DFT results

According to DFT (PBEsol), InAlO3 (space group #155) (+0.5% biaxial strain in the (0001) plane) has a unit cell dimension a of 5.215 Å, a c of 13.53 Å, a ρ of 5.933 g/cc, an average nearest-neighbor distance ⟨dNN⟩ of 1.975 Å, a d_min(In–first shell) of 2.082 Å and a distance from indium to the furthest atom in its first coordination sphere of 2.290 Å.

At the PW91 level, an isolated sheet of ordered W0.5Mo0.5S2 (+3% uniaxial strain in its plane, at right angles to a shortest lattice vector) shows a calculated VBM–CBM gap of 1.64 eV.